Calculated properties

Within r²SCAN, Mn₂Fe₃Al₄ in P3̄m1 is found to have a crystallographic density D_x of 5.44 g cm⁻³, a decomposition energy (negative if stable) of 49 meV per atom, a crystal binding energy relative to isolated atoms of 4.10 eV per atom and a total density of states (TDOS) at E_F of 0.50 per eV per atom.
BaRhSi in P2₁3 was studied in r²SCAN, where its crystallographic density D_x equals 6.09 g cm⁻³, its crystal binding energy relative to isolated atoms equals 4.79 eV per atom and its total density of states (TDOS) at E_F equals 0.78 per eV per atom.
Within r2SCAN+rVV10, a (011)-oriented La₂SnO₂S₃ surface in Pnma is found to have an IP of 5.2 eV.
Ba₂₃HgSb₈(BO₃)₈ in P3m1 was studied in r²SCAN, where its electronic contribution to the dielectric constant from r2SCAN equals 5.25.